Bi₂OS₂ in No. 36 | HSE | ε_inf: 9.43 | n: 3.07 | birefringence magnitude: 0.417 | sub-bandgap reflectance: 0.259 | αel: 20.0 Å³ per formula unit
arsenopyrite-type RhP₂ in No. 14 | r²SCAN | ε_inf: 19.2 | ionic permittivity: 5.95 | n: 4.38 | birefringence magnitude: 0.125 | sub-bandgap reflectance: 0.394 | αel: 9.29 Å³ per formula unit